Computed values

InAl4P2As3 (space group Cm), (010) surface, 6.0 Å film / HSE06 / mean distance to the closest neighbouring atom 2.392 Å / geometric slab thickness excluding atomic radii 4.505 Å / smallest interatomic separation 2.314 Å
VTc (space group Pm-3m), (110) surface, 6.3 Å film / r2SCAN / mean distance to the closest neighbouring atom 2.541 Å / geometric slab thickness excluding atomic radii 4.098 Å / smallest interatomic separation 2.541 Å